Simulation summary

Calculations on the exit-channel complex of the gas-phase IrCl3 + SiH2Cl2 → Ir(SiHCl2)Cl2 + HCl silylation (triplet) with ωB97X-D3(BJ) yield a H-Cl distance (bond that the reaction forms) of 1.30 Å and a H-Cl Mayer bond order (bond that the reaction forms) of 0.90.